| Formula | Space group | Method | Remark | Result |
|---|---|---|---|---|
| monoclinic Tl₃Mg₂PaS₆ | C2/m, No. 12 | HSE06 | - | calculated lowest direct bandgap 2.50 eV; calculated band gap with SOC 1.95 eV; calculated direct gap Eg,dir with spin-orbit coupling included 2.35 eV |
| Ra2ThO4 | Pbam | r2SCAN | - | calculated lowest direct bandgap 3.40 eV; calculated band gap with SOC 3.08 eV |
| CaMoSiO5 | C2/c | r²SCAN+U | - | calculated lowest direct bandgap 1.25 eV |
| orthorhombic Cs₂SeS₂ | Cmc2₁, No. 36 | HSE06 | - | calculated lowest direct bandgap 2.16 eV; calculated band gap with SOC 2.15 eV |
| tetragonal Cs₂PuI₅Cl | I4mm, No. 107 | HSE06 | - | calculated lowest direct bandgap 1.35 eV |
| In3SBr7 | P3m1 | HSE06 | - | calculated lowest direct bandgap 3.32 eV; calculated band gap with SOC 3.18 eV; calculated direct gap Eg,dir with spin-orbit coupling included 3.19 eV |
| K3Ca2PaTe6 | C2/m | HSE06 | - | calculated lowest direct bandgap 2.41 eV; calculated band gap with SOC 2.00 eV; calculated direct gap Eg,dir with spin-orbit coupling included 2.09 eV |
| C10H17N3O5S | P21 | HSE06 | - | calculated lowest direct bandgap 3.35 eV; calculated band gap with SOC 3.35 eV |
| rhombohedral NiTi₂(PO₄)₃ | R3̄c, No. 167 | HSE06 | - | calculated lowest direct bandgap 0.50 eV |
| monoclinic Ba₄AcIr₃O₁₂ | C2/m, No. 12 | HSE06 | - | calculated lowest direct bandgap 1.40 eV |
| triclinic AgSeS₅ | P1̄, No. 2 | HSE06 | - | calculated lowest direct bandgap 0.93 eV; calculated band gap with SOC 0.93 eV |
| trigonal C₆H₆Br₂ | P3₂21, No. 154 | HSE06 | - | calculated lowest direct bandgap 3.02 eV; calculated band gap with SOC 2.94 eV |
| orthorhombic Cs₂BeGeO₄ | Fddd, No. 70 | HSE06 | - | calculated lowest direct bandgap 5.57 eV; calculated band gap with SOC 5.57 eV |
| monoclinic ordered Hg₀.₅Zn₀.₅Se | Cm, No. 8 | HSE06 | - | calculated lowest direct bandgap 0.90 eV; calculated band gap with SOC 0.81 eV; calculated direct gap Eg,dir with spin-orbit coupling included 0.81 eV |
| rhombohedral AlCrV₂O₆ | R3, No. 146 | HSE06 | - | calculated lowest direct bandgap 2.63 eV |
| orthorhombic ScTeBr | Pmmn, No. 59 | HSE06 | - | calculated lowest direct bandgap 1.36 eV; calculated band gap with SOC 1.17 eV; calculated direct gap Eg,dir with spin-orbit coupling included 1.25 eV |
| monoclinic Na₂As₂Se₅ | C2/m, No. 12 | HSE06 | - | calculated lowest direct bandgap 0.67 eV; calculated band gap with SOC 0.59 eV |
| tetragonal Ag₂BeSiTe₄ | I4̄, No. 82 | HSE06 | - | calculated lowest direct bandgap 1.86 eV; calculated band gap with SOC 1.50 eV; calculated direct gap Eg,dir with spin-orbit coupling included 1.66 eV |
| triclinic C₁₁H₈FeN₄O₇ | P1̄, No. 2 | r²SCAN+rVV10 | - | calculated lowest direct bandgap 0.08 eV |
| cubic SrZrF₆ | Fm3̄m, No. 225 | HSE06 | - | calculated lowest direct bandgap 9.34 eV; calculated band gap with SOC 9.30 eV |
| monoclinic BaErAgS₃ | C2/m, No. 12 | HSE06 | 4f levels left out | calculated lowest direct bandgap 1.91 eV |
| monoclinic KLu₅S₈ | C2/m, No. 12 | HSE06 | - | calculated lowest direct bandgap 3.08 eV; calculated band gap with SOC 2.93 eV |
| monoclinic Pr₄B₄O₁₁F₂ | C2/c, No. 15 | HSE06 | 4f levels left out | calculated lowest direct bandgap 6.86 eV |
| orthorhombic NbS₂ | Cmcm, No. 63 | HSE06 | - | calculated lowest direct bandgap 0.64 eV |
| Na3AuH4 | Pmn21 | HSE06 | - | calculated lowest direct bandgap 2.77 eV; calculated band gap with SOC 2.69 eV; calculated direct gap Eg,dir with spin-orbit coupling included 2.71 eV |
| trigonal Gd₆ZnSi₂S₁₄ | P3, No. 143 | HSE06 | - | calculated lowest direct bandgap 3.01 eV |
| tetragonal CaV₄O₉ | P4/n, No. 85 | HSE06 | - | calculated lowest direct bandgap 3.98 eV |
| monoclinic K₃BiPu₂O₉ | Cm, No. 8 | HSE06 | - | calculated lowest direct bandgap 2.19 eV |
| LiAgSnCl6 | P-31c | HSE06 | - | calculated lowest direct bandgap 2.96 eV; calculated band gap with SOC 2.94 eV; calculated direct gap Eg,dir with spin-orbit coupling included 2.94 eV |
| tetragonal Rb₃ZnH₅ | I4/mcm, No. 140 | HSE06 | - | calculated lowest direct bandgap 4.39 eV; calculated band gap with SOC 4.32 eV |
| YbThSi2O7 | C2 | r2SCAN | - | calculated lowest direct bandgap 0.18 eV; calculated band gap with SOC 0.00 eV |
| C7H12O6 | P21 | HSE06 | - | calculated lowest direct bandgap 5.88 eV; calculated band gap with SOC 5.79 eV |